First-principles data

compound	space group	theory	conduction-band density-of-states effective mass [m_e]	N$_{c}$ at 300 K [per cm³]	E$_{CB2}$ − E$_{CB1}$ [eV]	effective mass of holes [m_e]	density of states effective mass of holes [m_e]	effective density of states in the valence band at 300 K [per cm³]
Rb2K3AuP2	P63/mmc	r2SCAN+rVV10	0.33	4.8e+18	0.53	1.9	4.4	2.3e+20
Br4 Na2 Sr1	#74	r2SCAN+rVV10	0.37	5.6e+18	0.81	2.6	5.6	3.3e+20